## film of cobalt disilicide (110) on Ca2Ga2O5(010)
r2SCAN+rVV10 with HSE06 band edges results
remark: this method failed a lab check: a barrier's change between two metals on one substrate
Schottky barrier height for electrons: 0.90 eV
Schottky barrier height for holes: 3.11 eV

## CuZn(110) coating on carbon(0001) (graphite type)
r2SCAN+rVV10 results
remark: this method failed its lab check
contact angle: 141 °

## rhombohedral lanthanum aluminate (11-20) with a cobalt disilicide (110) overlayer
r2SCAN+rVV10 results
shortest nearest-neighbour distance across the interface: 1.71 Å
potential step due to the interface dipole: 1.64 eV

## Sr2ZnN2(110) with a PtCoO2(01-12) overlayer
r2SCAN+rVV10 results
shortest nearest-neighbour distance across the interface: 2.04 Å
potential step due to the interface dipole: 1.99 eV

## barium nickelate (11-20)/cadmium telluride (110) stack
r2SCAN+rVV10 with HSE06 band edges results
valence-band edge of BaNiO3 above that of CdTe: -1.35 eV
conduction-band edge of BaNiO3 above that of CdTe: 0.55 eV

## P63/mcm Y5Ge3(10-10) on Pmc21 AlInN2(110) [wurtzite (10-10)]
r2SCAN+rVV10 results
remark: this method failed a lab check: work of separation
ideal work of separation: 2.56 J m-2

## titanium(0001) coating on δ-MoN-structured molybdenum mononitride (10−11)
r2SCAN+rVV10 results
remark: this method failed its lab check
ideal work of separation: 5.64 J m-2
min(W_sep, 2γ_metal): 4.81 J m-2
contact angle: 0 °

## CaGe2O5(10-1) with a GST(0001) overlayer
r2SCAN+rVV10 results
ideal work of separation: 0.38 J m-2
shortest nearest-neighbour distance across the interface: 2.75 Å
potential step due to the interface dipole: 0.93 eV

## InAlAs (18.75% In)/AlAsSb (18.75% Sb) heterojunction, strained to In0.75Al0.25P (001)
HSE06 + spin-orbit coupling results
conduction-band edge of AlAs0.8125Sb0.1875 above that of In0.1875Al0.8125As: -0.107 eV
valence-band edge of In0.1875Al0.8125As above that of AlAs0.8125Sb0.1875: -0.187 eV
calculated band gap E_g of In0.1875Al0.8125As: 1.918 eV
calculated band gap E_g of AlAs0.8125Sb0.1875: 1.624 eV

## tungsten(110) coating on Mo-terminated rhombohedral MoB2-structured molybdenum diboride (0001)
r2SCAN+rVV10 results
metal–substrate distance: 2.27 Å

## MoSTe on HfSeS
HSE06 with r2SCAN's spin-orbit shift results
remark: unreliable, as it has next to no gap
calculated band gap E_g of HfSeS: 1.411 eV
calculated band gap E_g of MoSTe: 1.490 eV

## YNi3/AlGaN2(000-1) Schottky contact
r2SCAN with HSE06 band edges results
remark: this method failed its lab check
Schottky barrier height for electrons: 2.53 eV
Schottky barrier height for holes: 1.65 eV

## Ca5Si3/silicon(001) Schottky contact, with Sn segregation
r2SCAN with HSE06 band edges results
remark: this method failed its lab check
Schottky barrier height for electrons: 0.70 eV
Schottky barrier height for holes: 0.42 eV

## AlInP2(100) [zincblende (110)] with a scandium trialuminide (110) overlayer
r2SCAN+rVV10 results
shortest nearest-neighbour distance across the interface: 2.67 Å
potential step due to the interface dipole: -1.20 eV

## hexagonal cobalt(0001) with a calcium hydroxide (0001) overlayer
r2SCAN+rVV10 results
remark: this method missed its lab check
bulk static ε_zz of the film material (z along the film normal): 4.34
bulk high-frequency dielectric constant of the film material along the film normal: 2.49

## CuAu(101) coating on SrO-terminated cubic perovskite-structured strontium titanate (001)
r2SCAN+rVV10 with HSE06 band edges results
Schottky barrier height for electrons: 1.55 eV